First-principles data

Crystal; Space group; Theory; Remark; Energy of mixing ΔE_mix (reference states: Cs2ThBr5I and Cs2ThCl5I, both in space group I4mm) [meV per atom]
Cs2ThBrCl4I; No. 107; HISS; doubtful: it includes the strain energy of another functional's geometry; -0.974